Computed values

When a neutral Se interstitial in Sn4S3Se4Te (space group R3m) (24-atom cell, from the pure elements) is calculated with PET-MAD-S 1.6 (machine-learned potential), the energy of formation is 1.24 eV.